First-principles data

We ran r2SCAN+rVV10 with HSE06 band edges on K replacing Sn in α-tin monoxide (remark: this method missed its lab check) and found that its highest stable charge is 0.00 e and its lowest stable charge is -1 e.

When the reaction SbCl3(OH2)(g) + e⁻ → SbCl3(g) + H2O⁺(g) + 2e⁻ is calculated with ωB97M-V//ωB97X-D3(BJ) (remark: not checked against measurements), the thermochemical threshold energy at 0 K is 12.79 eV.

We ran optB86b-vdW on a stack of two identically oriented MoS2 monolayers gliding from the AbA BcB to the AbA CaC arrangement (strain: -1% biaxial, stacking order: bottom → top, anions: uppercase) (remark: not checked against measurements; sensitive to the choice of valence shells) and found that its energy of a shear domain wall (Frenkel-Kontorova model) is 0.956 eV/nm, its energy of a tensile domain wall (Frenkel-Kontorova model) is 1.542 eV/nm and its width of a tensile domain wall (Frenkel-Kontorova model) is 6.61 nm.

We ran harmonic transition-state theory on optB88-vdW//rev-vdW-DF2 on the ligand dissociation step Al(N(CH3)2)2L* → Al(N(CH3)2)L* + N(CH3)2* (L = N,N'-dimethylacetamidinate) on Al/Ir-terminated IrAl(110) (Me-amd: N,N'-dimethylacetamidinate) (remark: the same calculation in rev-vdW-DF2 missed its lab check on barriers) and found that its log10 of the forward rate constant in s⁻¹ (200 °C) is 5.0, its log10 of the forward rate constant in s⁻¹ (300 °C) is 6.8, its log10 of the forward rate constant in s⁻¹ (400 °C) is 8.1, its log10 of the backward rate constant in s⁻¹ (300 °C, per site at unit coverages) is 2.6 and its log10 of the reaction probability per collision from the gas (300 °C) is 0.0.